Computed values

A 2D sheet of ordered MoS0.5Se1.5 (+3% uniaxial strain along a shortest lattice vector) was studied in Stillinger-Weber (force field), where its energy relative to the unstrained cell equals 8.189 meV/atom and its uniaxial stress, positive in tension equals 2.792 N/m.
γ-CuI in F-43m (-2.25% biaxial strain in the (111) plane) was studied in PET-OMAD-S (machine-learned potential), where its energy relative to the unstrained cell equals 7.019 meV/atom and its mean in-plane stress, positive in tension equals -1.879 GPa.
Within PBE, wurtzite AlN (+3.6% uniaxial strain along [11-20]) is found to have an energy relative to the unstrained cell of 12.69 meV/atom and a uniaxial stress, positive in tension of 10.51 GPa.
Within rev-vdW-DF2, SnPtS2Se2 in P3m1 (+2.25% shear strain between [11-20] and [0001]) is found to have an energy relative to the unstrained cell of 0.504 meV/atom and a shear stress of 0.314 GPa.
Ti4AgCu3 in Amm2 (+2% biaxial strain in the (001) plane) was studied in EAM (force field), where its energy relative to the unstrained cell equals 1.219 meV/atom and its mean in-plane stress, positive in tension equals 0.673 GPa.
Fe in I4/mmm (-2% biaxial strain in the (100) plane) was studied in PET-OMat-S (machine-learned potential) (remark: doubtful), where its energy relative to the unstrained cell equals 11.18 meV/atom and its mean in-plane stress, positive in tension equals -9.921 GPa.
Within CHGNet 0.3.0 (machine-learned potential), vacancy-ordered double perovskite Cs2TeCl6 in Fm-3m (+2% biaxial strain in the (001) plane, other dimensions held) is found to have an energy relative to the unstrained cell of 0.984 meV/atom and a mean in-plane stress, positive in tension of 0.218 GPa.
Within PBE, ordered Mg0.25Cd0.75S in Amm2 (-1.5% uniaxial strain along [001]) is found to have an energy relative to the unstrained cell of 0.529 meV/atom and a uniaxial stress, positive in tension of -0.406 GPa.
Pb3Sn2Se2Te3 in I4mm (-1.5% uniaxial strain along [110]) was studied in PET-MAD-S 1.6 (machine-learned potential), where its energy relative to the unstrained cell equals 2.523 meV/atom and its uniaxial stress, positive in tension equals -1.693 GPa.
Within LDA, InGaO3 in Cm (+3% uniaxial strain along [001]) is found to have an energy relative to the unstrained cell of 5.037 meV/atom and a uniaxial stress, positive in tension of 4.548 GPa.
ordered TiNb0.5Ta0.5Si2 in Pmmm (+1.6% biaxial strain in the (010) plane) was studied in PET-OMAD-S (machine-learned potential), where its energy relative to the unstrained cell equals 7.518 meV/atom and its mean in-plane stress, positive in tension equals 4.817 GPa.
ordered In0.75Ga0.25P in Cm (-0.75% biaxial strain in the (001) plane) was studied in PET-OMat-S (machine-learned potential), where its energy relative to the unstrained cell equals 1.006 meV/atom and its mean in-plane stress, positive in tension equals -0.867 GPa.